When Hf2Ti2CN3 in R-3m is calculated with PET-OMat-S (machine-learned potential), the E<sub>form</sub> is -1.58 eV/atom.
When a free-standing 2D crystal of InGaSe<sub>2</sub> in Cm (1 layer) is calculated with r2SCAN (remark: doubtful: it includes the strain energy of another functional's geometry), the E<sub>form</sub> is -0.65 eV/atom.
We ran PET-MAD-S 1.6 (machine-learned potential) on a free-standing 2D crystal of BN in Fmm2 (1 layer) (remark: doubtful: it includes the strain energy of another functional's geometry) and found that its E<sub>form</sub> is -1.40 eV/atom.
We ran MACE-MPA-0 (machine-learned potential) on Zr2Rh in I4/mcm and found that its E<sub>form</sub> is -0.58 eV/atom.
We ran revPBE+D3(BJ) on Ge<sub>5</sub>SiN<sub>8</sub> in I-4 and found that its E<sub>form</sub> is -0.16 eV/atom.
We ran PBE on Mg<sub>2</sub>SnS<sub>4</sub> in Pnma and found that its E<sub>form</sub> is -0.97 eV/atom.
We ran r2SCAN on Fe<sub>2</sub>AlO<sub>4</sub> spinel in Fd-3m (remark: doubtful: it includes the strain energy of another functional's geometry) and found that its E<sub>form</sub> is -2.19 eV/atom.
When Sb4S3Te3 in Cm is calculated with r2SCAN (remark: doubtful: it includes the strain energy of another functional's geometry), the E<sub>form</sub> is -0.12 eV/atom.